crystal & symmetry & system & functional & remark & result \\
\hline
D019 MoRh$_{3}$ & - & (0001)-oriented surface, MoRh$_{3}$ termination above MoRh$_{3}$ & r2SCAN & - & E$_{vac}$ − E$_{F}$ 5.19 eV \\
wurtzite GaN & P63mc & As on N's site next to Zn on Ga's site & HSE06 & As_N–Zn_Ga(+3) can rearrange into a lower defect; As_N–Zn_Ga can rearrange into a lower defect & total spin moment for q = +3 0 μ_B \\
monoclinic AgInTeS & Cc, No. 9 & (11$\bar{1}$)-oriented surface, Te termination above In, Te and In, from the bulk band edges & r2SCAN+rVV10 & - & E$_{vac}$ − E$_{VBM}$ 5.31 eV \\
rhombohedral indium gallium zinc oxide (ZnInGaO$_{4}$) & R3m, No. 160 & H$_{O}$, site at 0 0 0.36, multiplicity 3, Wyckoff letter a & r2SCAN with HSE06 band edges & further charges may be stable & (+/0) defect level below the bottom of the conduction band 0.03 eV \\
monoclinic KCrV$_{2}$O$_{7}$ & P2/c, No. 13 & (210)-oriented surface, O termination above O and O, from the bulk band edges & HSE06 & - & E$_{vac}$ − E$_{VBM}$ 7.86 eV \\
trigonal AgInP$_{2}$Se$_{6}$ & P$\bar{3}$1c, No. 163 & V$_{Ag}$ & r2SCAN+rVV10 with HSE06 band edges & further charges may be stable & (0/-) defect level above the top of the valence band 0.52 eV; (0/-) defect level below the bottom of the conduction band 0.93 eV \\
wurtzite aluminum nitride & - & B$_{Al}$–Ca$_{Al}$ center & r2SCAN & - & (+/0) defect level above the top of the valence band 0.06 eV; (0/-) defect level above the top of the valence band 1.02 eV \\
tetragonal Ba$_{3}$TiS$_{5}$ & I4/mcm, No. 140 & V$_{S}^{0}$, S-rich chemical potential, lattice site 4c, frac. coords. [0, 0, 0] & r2SCAN+rVV10 & - & formation energy of the unrelaxed defect 4.05 eV \\
cubic NbRhGe & F$\bar{4}$3m, No. 216 & In$_{Ge}$ & r2SCAN with HSE06 band edges & - & (0/-) defect level above the top of the valence band 0.01 eV; (0/-) defect level below the bottom of the conduction band 1.34 eV \\
double perovskite NaCa$_{2}$IO$_{6}$ & - & (001)-oriented surface, Ca termination above O & r2SCAN & - & theoretical surface gap 3.19 eV \\
α-Sr3(PO4)2 & R-3m & O vacancy, site 18h at 0.16 0.84 0.57 & r2SCAN with HSE06 band edges & further charges may be stable & zero-phonon line (ZPL) for electron capture at q = +2 3.97 eV; lattice reorganization energy λ (e⁻ capture, initial q = +2) 3.04 eV; average phonon energy for electron capture in charge state +2 24 meV; lower bound on the Huang–Rhys factor S for electron capture in charge state +2 126.0; classical NMP barrier (e⁻ capture, initial charge state +2) 0.07 eV \\
Nb3Te0.75Pt0.25 & Pm-3n & random alloy & r2SCAN & - & average volume per atom 18.1 Å³ per atom \\